{"compound": "(001)-oriented Ba₈Bi₄H₂O surface", "space_group": "No. 139", "method": "r²SCAN", "surface energy per unit area [J m-2]": 0.31}